formula & space group & theory & result \\
\hline
Hf2Rh3Al9 & C2/c & DFT-r2SCAN & mean atomic volume 15.5 Å^3/atom \\
YTaGa & P4/nmm & DFT-r2SCAN & closest Ta–Ga contact distance 2.82 angstrom; closest Y–Ga contact distance 2.95 angstrom \\